First-principles data

An In atom (neighbours O at 2.09, 2.11, 2.14, 2.20, 2.23 and 2.37 Å; nearest metal In at 3.02 Å; 4.89 Å from the defect) at an O vacancy (charge +1; the missing O was bonded to 1 Ga and 2 Zn; nearest metals Zn at 1.8 Å, Zn at 2.6 Å, Ga at 3.5 Å, Zn at 3.6 Å and Zn at 3.6 Å) in InGaZnO₄ in the amorphous state was studied in r²SCAN (remark: not checked against measurements; a learned potential made the glass; it may ionize in a larger cell; this method's Ga and In couplings were 30 to 70% too small in two measured radicals; the isotropic part lacks core polarization; this form is never the stable one in HSE06), where its isotropic ¹¹⁵In hyperfine coupling equals 42.4 MHz, its principal ¹¹⁵In hyperfine value (smallest in size) equals 41.1 MHz, its principal ¹¹⁵In hyperfine value (middle in size) equals 41.3 MHz and its principal ¹¹⁵In hyperfine value (largest in size) equals 44.9 MHz.